DFT results

GGA-PBE gives CuAlCr4S8 in F-43m a net magnetic moment μ of 0.86 μB/atom.

GGA-PBEsol gives RuPdGe in P4/nmm (+3% biaxial strain in the (001) plane, other dimensions held) a net magnetic moment μ of 0.00 μB/atom.

revPBE predicts that nickel oxide in R-3m has a net magnetic moment μ of 0.00 μB/atom.

WC gives PdNi2 in I4/mmm (spins alternating (100) planes) a net magnetic moment μ of 0.00 μB/atom.

r2SCAN0 predicts that VSnO4 in Pnc2 has a net magnetic moment μ of 0.17 μB/atom.

In the lab, PtNi3 (Pm-3m) shows a saturation moment per atom of 0.415 μB (Cu3Au type, 0 K, ordered state). SCAN gives Cu3Au-type PtNi3 a net magnetic moment μ of 0.74 μB/atom.

PW91 predicts that TiNbO4 in P-4m2 (P = 1.5 GPa) has a net magnetic moment μ of 0.15 μB/atom.

PBE+U gives Pd2MnO4 in I4_1/amd a net magnetic moment μ of 0.45 μB/atom.

GGA-PBE gives ordered MnP0.5As0.5 in P-6m2 a net magnetic moment μ of 1.23 μB/atom.

revTPSS predicts that TaV2MoSe6 in R3 ((0001) in-plane biaxial strain of +2.25%, no out-of-plane cell relaxation) (remark: doubtful) has a net magnetic moment μ of 0.30 μB/atom.

WC gives Nb2CrN3 in Immm a net magnetic moment μ of 0.43 μB/atom.

LAK gives CrVO3 in R3c a net magnetic moment μ of 1.00 μB/atom.

GGA-PBE predicts that kagome LuMn6Sn6 (biaxial ε∥ = -1%, (0001) plane) has a net magnetic moment μ of 0.97 μB/atom.

rVV10 predicts that nickel bromide in P-3m1 (P = 3 GPa) has a net magnetic moment μ of 0.67 μB/atom.

BLYP predicts that MnZn3 in Pm-3m (remark: not the ground state) has a net magnetic moment μ of 0.65 μB/atom.

Experiment gives Fe0.5Ni0.5 (alloy, Fm-3m) a saturation moment per atom of 1.56 μB (single crystal, 300 K, disordered, volume magnetization). GGA-PBE predicts that L10 NiFe in P4/mmm (started as P4/mmm) has a net magnetic moment μ of 1.60 μB/atom.

GGA-PBEsol gives Ti3Co3SiGe2 in P-62c a net magnetic moment μ of 0.00 μB/atom.

GGA-PBEsol gives perovskite potassium nickel trifluoride (biaxial ε∥ = -0.75%, (001) plane) (remark: not the ground state) a net magnetic moment μ of 0.40 μB/atom.

As measured, CrTe (P63/mmc) has a saturation moment per atom of 1.2 μB. WC gives NiAs-type chromium monotelluride in P6_3/mmc a net magnetic moment μ of 1.96 μB/atom.

GGA-PBE gives Ru2Co2Cu3Al7 in P4mm (biaxial ε∥ = +1.6%, (001) plane) a net magnetic moment μ of 0.02 μB/atom.

DFT-LDA predicts that GdScSi4 in I-4m2 has a net magnetic moment μ of 1.13 μB/atom.

GGA-PBEsol predicts that C36 TiCo2 in P6_3/mmc (+2% uniaxial deformation along [0001]) has a net magnetic moment μ of 0.17 μB/atom.

DFT-LDA predicts that Fe2RhCoAl4 in P4/mmm has a net magnetic moment μ of 0.12 μB/atom.

TASK gives NaMnAs in P4/nmm (-2.4% biaxial strain in the (110) plane) a net magnetic moment μ of 0.00 μB/atom.